crystal & case & method & remark & out-of-plane polar cation-anion offset in cation plane 1 [Å] & out-of-plane polar cation-anion offset in cation plane 2 [Å] & out-of-plane polar cation-anion offset in cation plane 3 [Å] & out-of-plane polar cation-anion offset in cation plane 4 [Å] & out-of-plane polar cation-anion offset in cation plane 5 [Å] & out-of-plane polar cation-anion offset in cation plane 6 [Å] \\
\hline
shorted MIM capacitor with a wurtzite Al0.86Sc0.14N(0001) dielectric and Ir(111) electrodes & t = 8 cation layers, ordered zigzag chains of minority cations, fcc Ir strained to film, monodomain, abrupt interfaces, layers numbered along +P & r2SCAN+rVV10 & not checked against measurements & 0.51 & 0.57 & 0.56 & 0.56 & 0.56 & 0.56 \\